DFT results

formula & system & theory & remark & result \\
\hline
Mg-doped GaAlAs$_2$ (P-4m2, 1.4×10²¹ cm⁻³, 12.5% of Ga sites substituted) & ordered alloy, neutral dopants in a periodic supercell, undoped r2SCAN lattice parameters, without SOC & r²SCAN & not checked against measurements & Fermi energy below the valence band edge for jellium doping of the pure host to the same hole density 0.285 eV \\
the aqueous oxidation of the Si-H bond of Si(OSiH3)2(SiH3)-H (a cluster model of silicon's native oxide) by H2O2 with HF & 3 further explicit waters, etchant at 1 mol/L, its parts already together, multistep oxidation & LC-ωPBE-D3(BJ)/SMD//B3LYP-D4 & this method missed its lab check; the change with temperature is unreliable & log10 of the Eyring rate constant per bond (s⁻¹) at 80 °C and 1 M preassociated etchant -10.2 \\
pristine bixbyite In$_2$O$_3$(111) & etch step CF3I(g) → CF3 (on 1 O) + I (on 3 In) (CF3I breaking its C-I bond), cell area 1.78 nm² & transition-state theory on r2SCAN+rVV10 & not checked against measurements & log10(r/s⁻¹) for barrier crossing per vacant site from the gas at 1 Torr and 250 °C -3.7; log10(r/s⁻¹) for barrier crossing per vacant site from the gas at 1 Torr and 600 °C -1.5; log10 of the elementary-step rate constant in s⁻¹ from the adsorbed state at T = 25 °C -9.6; log10 of the elementary-step rate constant in s⁻¹ from the adsorbed state at T = 250 °C 0.0; log10 of the elementary-step rate constant in s⁻¹ from the adsorbed state at T = 600 °C 5.0 \\
orthorhombic tritantalum pentanitride & interstitial platinum (Pt$_{\mathrm{i}}$), μ_Pt = -0.46 eV referenced to elemental Pt & r2SCAN with HSE06 band edges & a lower state may be missing; not checked against measurements & ΔE$_f$(q = +4) with the Fermi energy at the VBM -0.91 eV; ΔE$_f$(q = +3) with the Fermi energy at the VBM -0.40 eV; ΔE$_f$(q = +2) with the Fermi energy at the VBM -0.70 eV; ΔE$_f$(q = +1) with the Fermi energy at the VBM 0.98 eV; ΔE$_f$(q = 0) with the Fermi energy at the VBM 2.15 eV; formation energy with the Fermi level at midgap 1.57 eV \\